First-principles data

With DFT (LDA), we obtain for Mo₅Ti₃ [P4/mmm] (same cell size and shape as Ti₃Co₅) an electronic density of states near the Fermi level (within about 0.2 eV) of 0.794 states/eV per atom.

Calculations on MnVBaP₂ [I-4m2] (-2.25% equibiaxial strain in (001)) with DFT-PBEsol yield an electronic density of states near the Fermi level (within about 0.2 eV) of 0.565 states/eV per atom, a spin polarisation of the electronic states near the Fermi level of -20.31 %, a largest local spin magnetic moment μ_spin of 1.493 μ_B, a total energy per atom referenced to zero strain of 4.025 meV per atom and a mean in-plane normal stress in the tension-positive convention of -1.512 GPa.

With DFT-PBEsol, we obtain for Ru₅Nb₂ [R-3m] an electronic density of states near the Fermi level (within about 0.2 eV) of 1.254 states/eV per atom, a shear modulus (VRH average) of 63.89 GPa, a Young's modulus (Voigt–Reuss–Hill average) of 177.8 GPa, a second-order elastic constant C11 of 440.1 GPa, a second-order elastic constant C12 of 212.4 GPa and a second-order elastic constant C13 of 170.3 GPa.

With r²SCAN+D3(BJ), we obtain for IrGe [P2₁/c] (same cell size and shape as IrSi) an electronic density of states near the Fermi level (within about 0.2 eV) of 0.110 states/eV per atom.

Calculations on GePbC [P-3m1] with r²SCAN+rVV10 yield an electronic density of states near the Fermi level (within about 0.2 eV) of 0.155 states/eV per atom.

With hybrid DFT (HSE06), we obtain for Ta₂NbGe₂Si₄ [Fmm2] an electronic density of states near the Fermi level (within about 0.2 eV) of 0.245 states/eV per atom.

With DFT (r2SCAN), we obtain for Cu4MgSn [C2/m] an electronic density of states near the Fermi level (within about 0.2 eV) of 0.241 states/eV per atom.

Calculations on HgPt₂Ca₂ [Immm] with HISS+SOC yield an electronic density of states near the Fermi level (within about 0.2 eV) of 0.334 states/eV per atom.

With AM05, we obtain for Cu₆Sc₂Ge [C2/m] (+1.5% uniaxial strain parallel to [100]) an electronic density of states near the Fermi level (within about 0.2 eV) of 0.547 states/eV per atom.

Calculations on PdAs2O6 [P-31m] (+1% biaxial strain in the (10-10) plane) with DFT (r2SCAN) yield an electronic density of states near the Fermi level (within about 0.2 eV) of 0.446 states/eV per atom, a total energy per atom referenced to zero strain of 1.372 meV per atom and a mean in-plane normal stress in the tension-positive convention of 2.408 GPa.

With DFT (r2SCAN), we obtain for CoRu₃Hf₄ [Pmmm] (+0.5% equibiaxial strain in (001)) an electronic density of states near the Fermi level (within about 0.2 eV) of 0.367 states/eV per atom, a spin polarisation of the electronic states near the Fermi level of 45.34 % and a largest local spin magnetic moment μ_spin of 1.551 μ_B.

With LDA+SOC, we obtain for Co₃Re [P6₃/mmc] (remark: doubtful) an electronic density of states near the Fermi level (within about 0.2 eV) of 1.231 states/eV per atom.